First-principles data

According to DFT-HSE06, monoclinic Ba₄Cu₂S₅O (C2/m, No. 12) has a computed band gap of 0.70 eV.